First-principles data

[DFT (LDA)] Li2WO4-IV (C2/c), (100) surface, 9.8 Å film: conduction band minimum below the vacuum level = 2.4 eV